First-principles data

compound & case & theory & remark & segregation energy from interstitial solution in bulk ruthenium to the energetically most favourable site (negative if bound) [eV] \\
\hline
C segregated to the (21-31) twin boundary of hcp Ru & one solute per 0.93 nm² of boundary area & DFT (r2SCAN) & this method missed its lab check & -1.44 \\